DFT results

CH4 adsorbed on Si-terminated Mo3Si(110)
functional: RPBE//rev-vdW-DF2
remark: the same calculation in rev-vdW-DF2 missed its lab check
energy of adsorption (negative = exothermic): 0.09 eV